DFT results

- RuO2 (1 1 0) [P42/mnm, tetragonal], 6.3 Å film: PBEsol density of states N(E) averaged over approximately EF ± 0.2 eV 0.770 states/eV per atom
- Ni6In2SnSb [P-6m2, hexagonal]: HSE06 density of states N(E) averaged over approximately EF ± 0.2 eV 0.422 states/eV per atom
- Zr3Rh2PdAlIn2 [Amm2, orthorhombic]: SevenNet-l3i5 (machine-learned potential) transverse acoustic velocity vT in polycrystalline form 1.480 km s⁻¹, ΘD (elastic) 186.6 K
- RbK2Ag3C6 [C2/m]: r2SCAN electron effective mass m* 0.59 m_0
- MoSSe [Pnnm, orthorhombic], As_Se defect, 1 in 8: HSE06+D3(BJ) computed HOMO-LUMO energy gap ΔEHL 0.000 eV
- MgTaIr2 (1 1 0) [P4/mmm, tetragonal], 8.5 Å film: r2SCAN surface formation energy 2.28 J m-2
- HfTiS4, Ta_Hf defect in a sheet, 1 in 6: HSE06 (remark: doubtful) substitutional energy 1.94 eV
- SrBiO2Br (0 1 0) [P21/m, monoclinic], 4.2 Å film: HSE06 conduction band minimum below the vacuum level 2.57 eV
- Nb3N2 (10-11) [R-3c, rhombohedral], 6.5 Å film: r2SCAN density of states N(E) averaged over approximately EF ± 0.2 eV 0.562 states/eV per atom
- chalcopyrite CuGaS2, Hf_Cu defect, 1 in 8: LDA largest local spin magnetic moment μ_spin 0.334 Bohr magnetons
- Mg2NiCu3 [R-3m, rhombohedral], Zn_Mg defect, 1 in 8: BLYP density of states N(E) averaged over approximately EF ± 0.4 eV 0.377 states/eV per atom
- ZrGe2O6 [P-31m, trigonal]: r²SCAN+rVV10 volume per atom 10.4 Å³ per atom
- HfNb3CN2 [C2], Sb substituting for Nb (site 3 of 3), 1 in 15: HSE06 density of states N(E) averaged over approximately EF ± 0.4 eV 0.298 states/eV per atom
- YFe4Sn6 (0 0 1) [I-42m, tetragonal], 14.1 Å film: r2SCAN E_vac − EF 4.54 eV
- Ca2Pt4Ga3Al [P-4m2, tetragonal], neutral V_Ca defect, 30-atom cell, from the pure elements: PBEsol formation enthalpy 3.37 eV
- Ni3In2Se2 [R-3m, rhombohedral], S_Se defect, 1 in 8: vdW-DF-C09 density of states N(E) averaged over approximately EF ± 0.4 eV 0.525 states/eV per atom